Simulation summary

According to r2SCAN+D3(BJ), rhombohedral tantalum diselenide (space group R-3m) has a bulk modulus B_0 of 42 GPa. Experiment gives TaSe2 (phase not stated) a bulk modulus of 44 GPa.

At the MACE-MPA-0 (machine-learned potential) level, tetragonal GaCo4 (space group I4/m) shows a bulk modulus B_0 of 172 GPa.

According to PET-OMat-S (machine-learned potential), HfTi2MoN4 (space group P2/m) has a bulk modulus B_0 of 268 GPa.

According to PET-OMat-S (machine-learned potential), Zr2Ti2CN3 (space group R3m) has a bulk modulus B_0 of 245 GPa.

At the PET-MAD-S 1.6 (machine-learned potential) level, orthorhombic BiIn5Mg2 (space group Pbam) shows a bulk modulus B_0 of 43 GPa.

At the PBEsol level, trigonal CoMgK2H6 (space group P-3m1) shows a bulk modulus B_0 of 23 GPa.

At the PET-OMat-S (machine-learned potential) level, trigonal Cu3NiCo2 (space group P3m1) shows a bulk modulus B_0 of 170 GPa.

At the PBEsol level, tetragonal Al5Fe2Ti (space group I4/mmm) (remark: doubtful: it relaxed to a cell whose proportions differ from the given one's by over 8%) shows a bulk modulus B_0 of 133 GPa.

At the Stillinger-Weber (force field) level, tetragonal Zn2SeTe (space group I-42d) shows a bulk modulus B_0 of 75 GPa.

At the PBEsol level, tetragonal Zn2AgPd (space group P4/mmm) shows a bulk modulus B_0 of 133 GPa.

According to PBEsol, rhombohedral NiIr4 (space group R-3m) has a bulk modulus B_0 of 353 GPa.

According to PET-OMat-S (machine-learned potential), tetragonal CoRhP (space group P4/nmm) has a bulk modulus B_0 of 224 GPa.

At the r2SCAN level, Mg2C3 (space group Pnnm) shows a bulk modulus B_0 of 96 GPa. Experiment gives Mg2C3 (β, monoclinic, C2/m) a bulk modulus of 103 GPa.

According to PBEsol, orthorhombic Zn11Ca3 (space group Immm) has a bulk modulus B_0 of 65 GPa.

At the r2SCAN level, orthorhombic Ni2Ru2Mo (space group Fmm2) shows a bulk modulus B_0 of 273 GPa.

At the MACE-MPA-0 (machine-learned potential) level, tetragonal Zn2RuHf3 (space group P4/mmm) shows a bulk modulus B_0 of 132 GPa.